Q: What does r2SCAN meta-GGA give for PdY (Cmcm) (under uniaxial strain of -1.2% in the [010] direction)?
A: The maximum first-shell bond length around palladium is 3.013 Å and the mean strain normal to the load axis is 0.449 %.

Q: What does rVV10 give for PdSe2 (P21/c) (under biaxial strain of -2% in the (001) plane)?
A: The maximum first-shell bond length around palladium is 2.507 Å.

Task: estimate the r2SCAN meta-GGA result for MgPd5 (Cmmm) (under biaxial strain of +2.4% in the (001) plane).
Answer: maximum first-shell bond length around palladium 2.838 Å and strain along the (001) plane normal -3.533 %

Task: estimate the r2SCAN meta-GGA result for CoCuPd8 (Cmmm) (pressurized to 3 GPa).
Answer: maximum first-shell bond length around palladium 2.775 Å and (V − V0)/V0 -1.579 %

Q: What does r2SCAN meta-GGA give for Pd5Sn (C2/m) (-1.5% biaxial strain in the (010) plane)?
A: The maximum first-shell bond length around palladium is 2.855 Å and the strain along the (010) plane normal is 2.091 %.

Task: estimate the HSE06 hybrid DFT result for Rb2PdOSe (Imm2).
Answer: maximum first-shell bond length around palladium 2.403 Å

Task: estimate the r2SCAN meta-GGA result for LaY3Pd4O10 (Pm) (-2.4% biaxial strain in the (001) plane).
Answer: maximum first-shell bond length around palladium 2.045 Å and strain along the (001) plane normal 3.003 %

Task: estimate the r2SCAN meta-GGA result for PdSbAs (Pmn21) (+1.6% biaxial strain in the (001) plane).
Answer: maximum first-shell bond length around palladium 2.693 Å and strain along the (001) plane normal -0.941 %

Q: What does DFT (PBEsol) give for PdV (Pmma) (under uniaxial strain of +1.5% in the [100] direction)?
A: The maximum first-shell bond length around palladium is 2.746 Å and the mean strain normal to the load axis is -0.427 %.